Calculated properties

* orthorhombic CoPSe (cobalt phosphoselenide) in Pbca: r²SCAN mass density 6.36 g/cm3, ΔE vs. competing phases -48 meV per atom, crystal binding energy relative to isolated atoms 4.02 eV per atom [measured: density 6.39 g/cm³ (pararammelsbergite type, 298 K, X-ray density)]
* Ag2Al2Te3S in C2: r²SCAN mass density 5.07 g/cm3, ΔE vs. competing phases 31 meV per atom, crystal binding energy relative to isolated atoms 3.37 eV per atom
* Nb5Si3 in P63/mcm: r²SCAN mass density 7.02 g/cm3, ΔE vs. competing phases 107 meV per atom, crystal binding energy relative to isolated atoms 6.40 eV per atom, electronic DOS g(E_F) 0.51 per eV per atom [measured: density 7.05 g/cm³ (hexagonal, stabilized by carbon, nitrogen and boron)]
* triclinic HI3 in P-1: r2SCAN+rVV10 mass density 4.57 g/cm3, crystal binding energy relative to isolated atoms 1.64 eV per atom
* monoclinic OSr3Te2 in C2/c: r²SCAN mass density 4.60 g/cm3, ΔE vs. competing phases 45 meV per atom, crystal binding energy relative to isolated atoms 4.44 eV per atom
* LiPdH3 in Pm-3m: r²SCAN mass density 4.58 g/cm3, ΔE vs. competing phases 11 meV per atom, crystal binding energy relative to isolated atoms 2.84 eV per atom, electronic DOS g(E_F) 0.11 per eV per atom
* Fe3Sn2 in R-3m: GGA-PBEsol mass density 8.71 g/cm3, ΔE vs. competing phases 19 meV per atom, electronic DOS g(E_F) 0.52 per eV per atom
* Ti4CN3 in C2/m: r²SCAN mass density 5.29 g/cm3, ΔE vs. competing phases 3 meV per atom, crystal binding energy relative to isolated atoms 6.82 eV per atom, electronic DOS g(E_F) 0.36 per eV per atom
* ilmenite sodium antimonate in R-3: r²SCAN mass density 4.94 g/cm3, crystal binding energy relative to isolated atoms 4.22 eV per atom [measured: density 4.8 g/cm³ (powder, commercial grade, about 95% pure)]
* Ca2Cu3Si5 in Ibam: r²SCAN mass density 4.23 g/cm3, ΔE vs. competing phases 52 meV per atom, crystal binding energy relative to isolated atoms 4.27 eV per atom, electronic DOS g(E_F) 0.23 per eV per atom
* hexagonal Mn6ScSi6 in P6/mmm: r²SCAN mass density 5.35 g/cm3, ΔE vs. competing phases 2 meV per atom, crystal binding energy relative to isolated atoms 4.38 eV per atom, electronic DOS g(E_F) 0.21 per eV per atom
* cubic K3TaTe4 in I-43m: r2SCAN+rVV10 mass density 4.44 g/cm3, ΔE vs. competing phases 19 meV per atom, crystal binding energy relative to isolated atoms 3.56 eV per atom